First-principles data

Pb5CdS3Se3 [Pmm2], N substituting for S (site 1 of 3), 1 in 6 by DFT-LDA → substitution energy 3.1 eV
ordered Zr₃In₀.₅Al₀.₅ [Pm3̄, cubic], Ga substitutional on Al (GaAl), 1 in 4 by vdW-DF3-opt1 → substitution energy -0.2 eV
TaNb3As2P2 [P1], Ti substituting for Nb (next to 2 As and 4 P), 1 in 9 by PET-OMat-S (machine-learned potential) → substitution energy -0.3 eV
K₂Zn₃O₄ [C2/c, monoclinic], F substitutional on O (FO) (site 1 of 2), 1 in 16 by r2SCAN meta-GGA → substitution energy 0.1 eV
Co₂ZrSi₂ [I4/mmm, tetragonal], Ge substitutional on Co (GeCo), 1 in 10 by r2SCAN meta-GGA → substitution energy 2.4 eV
MgInAlTe4 [I-4], Ti substituting for In, 1 in 5 by r2SCAN meta-GGA → substitution energy -0.1 eV
Ba₂WO₃F₄ [Cc, monoclinic], Br substitutional on F (BrF) (site 3 of 4), 1 in 16 by r2SCAN meta-GGA (remark: doubtful: the cell isn't fully relaxed) → substitution energy 3.0 eV
Hf₅Ge₃ [P6₃/mcm, hexagonal], In substitutional on Ge (InGe), 1 in 12 by r2SCAN meta-GGA → substitution energy 1.6 eV